Relaxed structures from a DFT study of an O vacancy near the interface of HfO2 on Ga-terminated GaAs(001)

They can include metastable forms and reference structures, such as a clean host or a free molecule. Learned potentials proposed many of the starting structures, and made any amorphous part.

A periodic cell (As80Ga96H4Hf76O173), relaxed in HSE06:
429
Lattice="11.3358 11.3358 0 -11.3358 11.3358 0 0.2078 -0.655 27.7449" pbc="T T T"
Ga -5.81 8.301 0.221
Ga 5.525 8.315 0.228
Ga -7.964 10.863 0.23
Ga 3.394 10.866 0.198
Ga -3.04 11.716 0.24
Ga 8.298 11.698 0.24
Ga -0.295 3.021 0.342
Ga -5.425 14.033 0.437
Ga 5.93 14.026 0.425
Ga -0.267 14.398 0.375
Ga 2.502 5.551 0.452
Ga 2.522 16.878 0.454
Ga -2.626 5.552 0.646
Ga 0.415 8.162 0.583
Ga 0.402 19.496 0.567
Ga -2.648 16.916 0.769
As -4.142 9.777 1.525
As 7.192 9.775 1.539
As 4.213 6.886 1.742
As -6.983 12.626 1.666
As 4.362 12.624 1.655
As -1.398 12.719 1.75
As 4.216 18.225 1.745
As -9.663 9.82 1.762
As 1.689 9.831 1.756
As 9.926 12.71 1.756
As 1.327 4.059 1.875
As -4.153 4.168 1.903
As 1.352 15.408 1.901
As -4.178 15.49 1.944
As -1.223 7.012 1.96
As -1.207 18.377 2.009
Ga -2.738 8.512 3.144
Ga -5.526 11.175 3.072
Ga 5.806 11.177 3.075
Ga -11.211 11.252 3.08
Ga 0.133 11.251 3.075
Ga -8.421 14.008 3.146
Ga -5.618 5.603 3.203
Ga 5.697 5.608 3.223
Ga 2.918 8.345 3.242
Ga 8.59 8.529 3.172
Ga 2.932 13.998 3.151
Ga 2.918 19.678 3.245
Ga -2.749 2.736 3.284
Ga -2.742 14.06 3.293
Ga 0.092 5.551 3.372
Ga 0.107 16.892 3.395
As -4.162 7.041 4.564
As 7.168 7.04 4.574
As -6.967 9.81 4.565
As 4.369 9.809 4.568
As -1.287 9.875 4.565
As -9.836 12.626 4.58
As -4.175 12.594 4.599
As 1.503 12.624 4.581
As 7.16 12.603 4.597
As -7.028 15.466 4.592
As 4.325 15.467 4.584
As -1.289 21.221 4.584
As -1.356 4.137 4.714
As 1.536 6.974 4.709
As -1.354 15.473 4.717
As 1.546 18.316 4.727
Ga 0.106 2.704 6.043
Ga -2.794 5.599 6.04
Ga -5.57 8.419 6.016
Ga 0.08 8.429 6.031
Ga 5.762 8.421 6.023
Ga -8.41 11.204 5.998
Ga -2.716 11.243 6.025
Ga 2.925 11.202 6
Ga 8.615 11.256 6.032
Ga 0.111 14.039 6.043
Ga -5.577 14.055 5.998
Ga 5.762 14.057 6.002
Ga -2.794 16.934 6.043
Ga 0.081 19.769 6.04
Ga 2.95 5.545 6.078
Ga 2.965 16.877 6.078
As 1.517 4.121 7.446
As -1.349 7.007 7.429
As -4.152 9.827 7.423
As 7.183 9.831 7.425
As -6.991 12.639 7.402
As 4.345 12.639 7.403
As 1.523 15.457 7.443
As -1.348 18.341 7.43
As -1.313 1.319 7.477
As -4.181 4.152 7.465
As -6.963 6.994 7.465
As 4.366 6.993 7.465
As -9.828 9.824 7.473
As 1.505 9.82 7.47
As -1.313 12.649 7.47
As -4.184 15.485 7.463
Ga 2.971 2.728 8.834
Ga 0.075 5.555 8.809
Ga -2.766 8.411 8.846
Ga 8.569 8.411 8.846
Ga -5.57 11.248 8.836
Ga 5.764 11.249 8.839
Ga 2.97 14.063 8.835
Ga 0.079 16.891 8.806
Ga 0.086 -0.099 8.911
Ga -2.73 2.74 8.892
Ga -5.571 5.587 8.909
Ga 5.761 5.584 8.906
Ga -8.408 8.393 8.89
Ga 2.925 8.393 8.892
Ga 0.085 11.234 8.907
Ga -2.731 14.072 8.886
As 1.495 6.91 10.248
As 1.496 18.247 10.246
As 1.575 1.336 10.258
As 4.335 4.146 10.292
As -1.311 4.188 10.293
As -4.154 7.03 10.312
As 7.18 7.027 10.307
As -6.964 9.84 10.278
As -1.4 9.822 10.281
As 4.369 9.839 10.279
As 9.937 9.821 10.28
As -4.166 12.641 10.286
As 7.171 12.641 10.288
As 1.572 12.67 10.256
As -1.311 15.522 10.287
As 4.336 15.484 10.29
Ga 0.211 2.799 11.641
Ga 0.012 8.319 11.577
Ga 0.209 14.134 11.638
Ga 0.013 19.654 11.578
Ga 2.889 5.514 11.737
Ga -2.726 5.621 11.712
Ga -5.563 8.461 11.748
Ga 5.772 8.458 11.745
Ga -8.361 11.272 11.7
Ga 2.971 11.271 11.699
Ga -5.56 14.079 11.696
Ga 5.774 14.08 11.693
Ga 2.893 16.854 11.735
Ga -2.726 16.955 11.708
Ga -2.853 11.175 11.774
Ga 8.484 11.171 11.774
As -1.24 1.342 12.894
As -9.824 9.702 12.86
As 1.508 9.702 12.862
As -1.244 12.683 12.897
As -6.998 6.997 13.047
As 4.335 6.993 13.043
As -4.16 4.225 13.119
As -4.156 15.562 13.121
As -1.37 7.021 13.176
As -6.954 12.715 13.174
As 4.379 12.716 13.169
As -1.373 18.356 13.176
As 1.52 4.119 13.268
As -4.274 9.81 13.345
As 7.063 9.802 13.342
As 1.521 15.455 13.26
Ga -0.173 10.88 14.07
Ga 11.167 10.877 14.072
Ga -2.73 2.634 14.246
Ga -2.726 13.977 14.259
Ga 2.791 8.295 14.389
Ga 2.79 19.633 14.392
Ga 5.58 5.497 14.49
Ga 0.276 5.847 14.52
Ga 5.579 16.832 14.492
Ga 0.278 17.182 14.511
Ga 3.27 2.993 14.658
Ga -2.642 8.505 14.706
Ga 8.693 8.501 14.714
Ga -5.324 11.675 14.689
Ga 6.009 11.668 14.675
Ga 3.272 14.334 14.652
O -3.742 12.615 14.921
O 7.595 12.602 14.904
O -1.523 9.956 14.958
O 9.817 9.951 14.956
O 1.653 6.982 15.091
O 1.65 18.319 15.085
O 4.298 4.397 15.318
O 4.294 15.738 15.319
H -7.968 9.278 15.446
H 3.375 9.274 15.439
O -10.774 11.21 15.739
O 0.553 11.223 15.736
O -2.292 2.972 16.04
O -2.287 14.316 16.055
O -5.394 6.098 16.201
O 5.939 6.103 16.199
O -8.212 13.354 16.174
O 3.119 13.368 16.172
O -0.25 5.443 16.272
O -0.234 16.773 16.267
O -3.112 7.808 16.385
O 8.22 7.81 16.396
O -0.419 8.128 16.508
O -5.509 12.178 16.489
O 5.821 12.178 16.471
O -0.429 19.455 16.508
O -5.842 9.117 16.86
O 5.497 9.12 16.856
Hf -0.859 10.193 16.957
Hf 10.475 10.188 16.957
Hf -9.685 12.259 17.031
Hf 1.656 12.26 17.027
Hf -3.505 12.8 17.024
Hf 7.827 12.788 17.01
O 0.779 2.78 17.12
Hf 1.419 18.354 17.147
Hf 1.429 7.032 17.153
O 3.492 7.274 17.196
O -8.02 11.124 17.209
O 3.319 11.121 17.174
O 8.753 11.139 17.201
O -2.574 11.153 17.213
O 0.776 14.109 17.153
O 3.482 18.605 17.191
Hf -0.932 3.818 17.279
Hf 4.234 5.261 17.267
Hf -0.923 15.168 17.293
Hf 4.234 16.594 17.274
Hf -4.933 7.576 17.518
Hf 6.397 7.579 17.525
O 2.207 5.152 17.627
O 2.208 16.481 17.641
O 1.704 8.995 17.804
O 1.698 20.322 17.799
Hf -1.602 7.333 17.895
Hf -7.544 9.32 17.901
Hf 3.802 9.338 17.905
Hf -1.608 18.674 17.908
Hf -6.783 12.718 17.964
Hf 4.551 12.712 17.953
O 0.022 0.299 18.184
O 0.043 11.621 18.195
O -2.07 5.312 18.298
O -7.272 14.806 18.265
O 4.075 14.808 18.27
O -2.068 16.651 18.315
O -2.188 2.327 18.555
O -4.782 13.307 18.639
O 6.539 13.295 18.625
O -2.166 13.672 18.578
O 5.35 6.049 18.728
O -5.99 6.062 18.732
O -1.034 9.163 18.747
O -1.033 20.498 18.748
Hf 1.981 3.56 18.84
O 0.213 6.946 18.873
O -3.414 7.806 18.915
O 7.915 7.806 18.933
Hf 1.993 14.887 18.86
O 0.211 18.28 18.869
O -8.89 12.872 18.985
O 2.491 12.863 18.961
O -0.082 3.827 19.19
O 4.909 11.148 19.18
O -6.426 11.193 19.221
O -0.069 15.199 19.2
O 5.045 8.439 19.376
O -6.311 8.453 19.383
Hf 0.877 8.972 19.674
Hf 0.884 20.287 19.674
Hf -0.754 1.125 19.86
Hf -0.741 12.473 19.856
O 2.545 7.324 20.063
O -8.618 10.061 20.06
O 2.72 10.065 20.058
O 2.542 18.66 20.084
Hf -1.733 4.709 20.181
Hf -1.711 16.039 20.201
Hf -3.674 13.45 20.307
Hf 7.645 13.457 20.288
O 8.819 11.785 20.436
Hf 4.518 6.736 20.545
O -2.496 11.786 20.45
O 2.273 4.58 20.579
Hf -6.812 6.747 20.561
O 2.301 15.927 20.59
O 0.218 10.745 20.679
O 0.221 22.064 20.66
O -3.637 4.115 20.813
Hf -6.468 9.986 20.819
Hf 4.88 9.974 20.813
O -3.619 15.441 20.849
Hf 7.918 8.044 20.878
Hf -3.413 8.055 20.861
O -1.635 2.744 21.045
O 0.746 1.833 21.141
O -2.081 6.53 21.09
O 0.809 13.213 21.052
O -1.593 14.085 21.091
O -2.069 17.873 21.111
Hf -9.05 11.759 21.151
Hf 2.31 11.765 21.152
O 5.02 4.739 21.32
O -4.881 6.795 21.348
O -4.561 9.697 21.3
O 6.774 9.69 21.343
O 6.444 6.783 21.359
O 5.066 16.095 21.356
O -0.175 5.079 21.512
Hf 1.441 6.393 21.477
O 0.443 8.178 21.526
O -0.18 16.425 21.547
Hf 1.459 17.719 21.512
O 0.455 19.508 21.532
O 9.244 9.41 21.643
O -2.09 9.38 21.668
O -7.839 13.507 21.708
O 3.512 13.511 21.715
O -4.587 12.492 21.813
O 6.717 12.479 21.788
O -6.934 8.335 21.983
O 4.38 8.324 21.96
O 4.15 11.252 22.149
Hf 3.371 4.051 22.237
O -7.215 11.254 22.164
Hf 3.419 15.394 22.242
Hf -3.266 10.954 22.292
Hf 8.077 10.974 22.29
Hf -0.15 3.17 22.425
Hf -4.6 4.985 22.444
O 3.207 6.197 22.438
Hf -0.054 14.471 22.449
Hf -4.667 16.277 22.433
O 3.24 17.548 22.451
Hf -0.257 9.868 22.645
Hf -0.274 21.176 22.625
O -9.745 10.748 22.77
O 1.624 10.754 22.76
Hf -1.309 6.362 23.087
O 9.947 11.575 23.139
Hf -1.301 17.64 23.099
O 1.615 3.735 23.218
O -1.445 11.507 23.19
O 1.657 15.222 23.233
O -3.373 6.388 23.346
O -3.359 17.572 23.336
O -1.603 4.324 23.376
Hf -6.678 12.799 23.416
Hf 4.761 12.802 23.38
O 0.689 6.39 23.512
O -1.414 15.574 23.547
O 0.686 17.762 23.537
O 6.403 14.34 23.572
O -5.002 14.373 23.582
O -1.234 19.643 23.734
O -1.185 8.348 23.777
Hf 4.151 7.638 23.857
Hf -7.193 7.655 23.881
O 0.345 13.314 24.025
O -5.681 5.58 24.1
O 5.567 5.624 24.061
O 7.726 10.236 24.102
O -3.741 10.289 24.102
O 3.883 3.406 24.212
O 3.936 14.741 24.196
O -0.157 2.414 24.298
O 4.364 9.747 24.439
O -7.025 9.785 24.429
O 6.047 7.986 24.548
O 2.289 8.307 24.516
O 3.009 12.449 24.503
O -8.476 12.461 24.477
O 2.284 19.633 24.563
O -5.344 7.98 24.672
Hf -8.975 10.379 24.729
Hf 2.442 10.399 24.699
O 0.191 10.261 24.797
O 5.926 12.002 24.815
O 0.111 21.562 24.785
O -5.512 12.066 24.879
Hf -0.886 0.716 25.13
Hf 1.882 2.936 25.14
Hf 1.94 14.243 25.08
O 3.343 6.144 25.24
O -1.66 6.191 25.238
Hf -0.77 12.06 25.153
O 3.365 17.462 25.228
Hf -3.878 6.479 25.324
Hf 6.199 9.837 25.284
Hf -5.232 9.868 25.302
O -2.205 13.496 25.303
Hf 7.183 13.65 25.316
Hf -4.222 13.691 25.333
O -1.723 17.609 25.288
Hf -3.945 17.853 25.285
Hf -1.372 4.116 25.406
Hf 1.389 6.602 25.411
Hf 1.406 17.882 25.425
O -3.463 4.28 25.495
O -3.578 15.719 25.517
O 0.677 4.611 25.583
Hf -1.484 15.574 25.569
O 0.615 15.901 25.583
Hf -1.451 20.12 25.631
Hf 4.735 4.703 25.688
Hf -1.419 8.827 25.662
Hf 4.77 16.015 25.703
O -3.282 8.287 26.136
O 7.973 8.339 26.129
O 0.528 1.706 26.459
O -1.764 10.696 26.479
O 9.564 10.662 26.486
O 0.523 13.141 26.461
O 0.078 19.236 26.549
O 0.089 7.923 26.569
O -8.836 10.631 26.632
O 2.5 10.626 26.617
O 5.767 14.391 26.629
O 3.079 3.864 26.658
O -5.447 6.191 26.723
O 5.854 6.234 26.695
O -5.611 14.415 26.651
O 3.101 15.205 26.659
O -6.253 9.264 27.192
O 5.108 9.265 27.169
O -4.034 12.276 27.215
O 7.313 12.259 27.208
H -3.107 5.937 27.438
O -1.294 3.698 27.47
O 1.787 6.322 27.514
H -3.107 17.249 27.491
O 1.775 17.636 27.522
O -1.302 15.07 27.579
